Simulation summary

Formula; Space group; Functional; Calculated smallest direct gap [eV]
Ga4SeS3; P3m1; PBE0@PBE; 2.954